Calculated properties

MgCd2Hg2Se5 in I-4m2, tetragonal, (100) slab, 8.6 Å thick film by DFT (PBEsol) -> E_vac − E_CBM 4.57 eV
La2YIn3Te6 in C2/m, (010) surface, 6.7 Å film by DFT (PBEsol) -> E_vac − E_CBM 3.49 eV
RhBr3 (rhodium(III) bromide) in C2/m, monoclinic, free-standing 2D crystal, N = 2 layers by HISS -> E_vac − E_CBM 4.22 eV
trirutile MgBi2O6, (001) slab, 4.9 Å thick film by DFT-LDA -> E_vac − E_CBM 6.35 eV
AgCuS in Pnma, (100) surface, 7.9 Å film by BLYP+D3 -> E_vac − E_CBM 2.82 eV
BaLaS2F in P4/nmm, (100) surface, 4.2 Å film by HSE06 hybrid DFT -> E_vac − E_CBM 2.88 eV
Ba2GeO2Te2 in P21/m, (010) surface, 9.6 Å film by DFT (PBEsol) -> E_vac − E_CBM 3.60 eV
Rb4OBr2 in I4/mmm, tetragonal, (100) slab, 13.5 Å thick film by DFT-LDA -> E_vac − E_CBM 2.15 eV